B3LYP gives Tl3PS4 (Pnma) (on the r2SCAN+rVV10 structure) (remark: it relaxed far from the starting structure) a calculated lowest direct bandgap of 3.10 eV. When Tl3PS4 (Pnma) is measured, the band gap is 2.0 eV (from S K emission and absorption edges, error 0.2 eV, X-ray emission and absorption). PBE0 gives CaC2-type BaO$_2$ a calculated lowest direct bandgap of 4.48 eV. revTPSS predicts that NaFeO2 (Pna21) has a calculated lowest direct bandgap of 1.93 eV. r²SCANh gives vacancy-ordered double perovskite Cs$_2$TeI$_6$ a calculated lowest direct bandgap of 2.30 eV.